Calculations on cubic AuBi₂ (Fm3̄m, no. 225) (on the lattice of AuIn2) with PBE+D3(BJ) yield a calculated band gap of 0.00 eV.